At the PBE0-D3(BJ)//ωB97X-D3(BJ) level, the gas-phase dissociative ionization e⁻ + Sn(CH2tBu)Cl3 → Sn(CH2tBu)Cl2 + Cl⁺ + 2 e⁻ (remark: not checked against measurements) shows a thermochemical reaction threshold ΔE(0 K) of 16.66 eV.
At the ωB97M-V//ωB97X-D3(BJ) level, dissociative ionization of gaseous NiS by electron impact to give Ni + S⁺ + 2 e⁻ (remark: not checked against measurements) shows a thermochemical reaction threshold ΔE(0 K) of 13.71 eV.
According to CCSD(T)//ωB97X-D3(BJ), the gas-phase dissociative electron attachment e⁻ + PhOMe → Ph + OCH3⁻ (parent molecule: anisole) (remark: not checked against measurements) has a thermochemical reaction threshold ΔE(0 K) of 2.79 eV.
At the PBE0-D3(BJ)//ωB97X-D3(BJ) level, the gas-phase dissociative ionization e⁻ + GaBr3(NHMe2) → GaBr3 + HNMe2⁺ + 2 e⁻ (remark: not checked against measurements) shows a thermochemical reaction threshold ΔE(0 K) of 9.57 eV.
According to B2GP-PLYP-D3(BJ)//ωB97X-D3(BJ), the gas-phase dissociative ionization e⁻ + Ru(PhEt)(C4H6) → Ru(PhEt) + 1,3-C4H6⁺ + 2 e⁻ (PhEt: ethylbenzene, ligand: butadiene) (remark: not checked against measurements) has a thermochemical reaction threshold ΔE(0 K) of 12.77 eV.
At the r2SCAN-D4//ωB97X-D3(BJ) level, the gas-phase dissociative ionization e⁻ + Mo(NtBu)Me2 → Mo(NtBu)Me⁺ + CH3 + 2 e⁻ (remark: not checked against measurements) shows a thermochemical reaction threshold ΔE(0 K) of 8.78 eV.
According to r2SCAN-D4//ωB97X-D3(BJ), the gas-phase dissociative ionization e⁻ + GeHMe2Cl → GeHMe2 + Cl⁺ + 2 e⁻ (remark: not checked against measurements) has a thermochemical reaction threshold ΔE(0 K) of 17.36 eV.
According to B2GP-PLYP-D3(BJ)//ωB97X-D3(BJ), the gas-phase dissociative electron attachment e⁻ + GaMe2(SiMe3) → GaMe(SiMe3)⁻ + CH3 (remark: not checked against measurements) has a thermochemical reaction threshold ΔE(0 K) of 2.02 eV.
At the B2GP-PLYP-D3(BJ)//ωB97X-D3(BJ) level, the gas-phase reaction e + F₃NO → NF₃ + O⁺ + 2e (remark: not checked against measurements) shows a thermochemical reaction threshold ΔE(0 K) of 16.54 eV.
At the CCSD(T)//ωB97X-D3(BJ) level, the gas-phase dissociative electron attachment e⁻ + GeI4 → GeI3 + I⁻ (remark: not checked against measurements) shows a thermochemical reaction threshold ΔE(0 K) of -0.68 eV.
According to r2SCAN-D4//ωB97X-D3(BJ), the gas-phase electron collision with CF₂=CH that yields a singly charged atomic fluorine cation, neutral C₂HF and 2 free electrons (parent molecule: 2,2-difluorovinyl radical) (remark: not checked against measurements) has a thermochemical reaction threshold ΔE(0 K) of 20.60 eV.
At the B2GP-PLYP-D3(BJ)//ωB97X-D3(BJ) level, the gas-phase EI fragmentation TeH(SH) + e⁻ → [Te(SH)]⁺ + H + 2e⁻ (remark: not checked against measurements; a ground state's spin is unsure) shows a thermochemical reaction threshold ΔE(0 K) of 10.94 eV.
At the PBE0-D3(BJ)//ωB97X-D3(BJ) level, the gas-phase dissociative ionization e⁻ + CoCp(NH3) → CoCp⁺ + NH3 + 2 e⁻ (remark: not checked against measurements) shows a thermochemical reaction threshold ΔE(0 K) of 7.95 eV.
According to ωB97M-V//ωB97X-D3(BJ), the gas-phase ion-pair formation e⁻ + SiF4(NHMe2) → SiF4⁻ + HNMe2⁺ + e⁻ (remark: not checked against measurements) has a thermochemical reaction threshold ΔE(0 K) of 9.10 eV.
According to ωB97M-V//ωB97X-D3(BJ), the gas-phase dissociative ionization e⁻ + Hf(MeCp)2Me → Hf(MeCp)Me⁺ + MeCp + 2 e⁻ (remark: not checked against measurements) has a thermochemical reaction threshold ΔE(0 K) of 10.65 eV.
At the CCSD(T)//ωB97X-D3(BJ) level, the gas-phase reaction e + HfF₃Cl → HfF₂Cl + F⁺ + 2e (remark: not checked against measurements) shows a thermochemical reaction threshold ΔE(0 K) of 24.25 eV.
At the B2GP-PLYP-D3(BJ)//ωB97X-D3(BJ) level, the gas-phase dissociative ionization e⁻ + GaMe2 → GaMe + CH3⁺ + 2 e⁻ (remark: not checked against measurements) shows a thermochemical reaction threshold ΔE(0 K) of 11.15 eV.
According to PBE0-D3(BJ)//ωB97X-D3(BJ), the gas-phase dissociative electron attachment e⁻ + Al(OEt)2 → Al(OEt) + OEt⁻ (remark: not checked against measurements) has a thermochemical reaction threshold ΔE(0 K) of 1.15 eV.
According to CCSD(T)//ωB97X-D3(BJ), the gas-phase dissociative electron attachment e⁻ + RuHCl3 → RuHCl2 + Cl⁻ (remark: not checked against measurements; some of this molecule's thresholds have a large triples correction; a ground state's spin is unsure) has a thermochemical reaction threshold ΔE(0 K) of -1.09 eV.
According to CCSD(T)//ωB97X-D3(BJ), gas-phase negative ion formation via e⁻ + SnCl₃(NH₂) → SnCl₂(NH₂) + Cl⁻ (remark: not checked against measurements) has a thermochemical reaction threshold ΔE(0 K) of 0.11 eV.
At the r2SCAN-D4//ωB97X-D3(BJ) level, the gas-phase dissociative ionization e⁻ + Ge(NMe2)4 → Ge(NMe2)3 + NMe2⁺ + 2 e⁻ (remark: not checked against measurements; a ground state's spin is unsure; the ion is taken intact, though it has a lower isomer) shows a thermochemical reaction threshold ΔE(0 K) of 11.27 eV.
According to PBE0-D3(BJ)//ωB97X-D3(BJ), gas-phase negative ion formation via e⁻ + SnF₂Cl → SnF₂ + Cl⁻ (remark: not checked against measurements) has a thermochemical reaction threshold ΔE(0 K) of -1.87 eV.
According to B2GP-PLYP-D3(BJ)//ωB97X-D3(BJ), the gas-phase dissociative ionization e⁻ + IrHF2 → IrHF + F⁺ + 2 e⁻ (remark: not checked against measurements; a ground state's spin is unsure) has a thermochemical reaction threshold ΔE(0 K) of 22.09 eV.
At the ωB97M-V//ωB97X-D3(BJ) level, the gas-phase dissociative electron attachment e⁻ + Sn(tBu) → Sn + tBu⁻ (remark: not checked against measurements; an atom's spin-orbit lowering may be too small) shows a thermochemical reaction threshold ΔE(0 K) of 1.89 eV.
According to ωB97M-V//ωB97X-D3(BJ), the gas-phase ion-pair dissociation e⁻ + PdH₂ → PdH⁺ + H⁻ + e⁻ (remark: not checked against measurements; a species has a lower, rearranged form) has a thermochemical reaction threshold ΔE(0 K) of 8.86 eV.
According to r2SCAN-D4//ωB97X-D3(BJ), the gas-phase ion-pair dissociation e⁻ + BCl(OH)₂ → B(OH)₂⁺ + Cl⁻ + e⁻ (remark: not checked against measurements) has a thermochemical reaction threshold ΔE(0 K) of 8.45 eV.
At the r2SCAN-D4//ωB97X-D3(BJ) level, the gas-phase dissociative ionization e⁻ + CH2SiMe3 → CH3Si(CH)(CH3)2⁺ (rearranged) + H + 2 e⁻ (parent molecule: trimethylsilylmethyl radical) (remark: not checked against measurements) shows a thermochemical reaction threshold ΔE(0 K) of 10.07 eV.
According to B2GP-PLYP-D3(BJ)//ωB97X-D3(BJ), the gas-phase ion-pair dissociation e⁻ + PI₃ → PI₂⁺ + I⁻ + e⁻ (remark: not checked against measurements) has a thermochemical reaction threshold ΔE(0 K) of 7.00 eV.
At the CCSD(T)//ωB97X-D3(BJ) level, the gas-phase EI fragmentation V(O)H + e⁻ → [VH]⁺ + O + 2e⁻ (remark: not checked against measurements; a large triples correction) shows a thermochemical reaction threshold ΔE(0 K) of 13.61 eV.
According to ωB97M-V//ωB97X-D3(BJ), the gas-phase reaction e + SF₃Cl → SF₂Cl + F⁺ + 2e (remark: not checked against measurements) has a thermochemical reaction threshold ΔE(0 K) of 21.23 eV.
At the PBE0-D3(BJ)//ωB97X-D3(BJ) level, the gas-phase ion-pair formation e⁻ + SnMe3(SiMe3) → SnMe3⁻ + SiMe3⁺ + e⁻ (remark: not checked against measurements) shows a thermochemical reaction threshold ΔE(0 K) of 7.63 eV.
At the PBE0-D3(BJ)//ωB97X-D3(BJ) level, the H-loss channel forming Te(NCO)⁻ in DEA to gaseous TeH(NCO) (remark: not checked against measurements) shows a thermochemical reaction threshold ΔE(0 K) of 0.10 eV.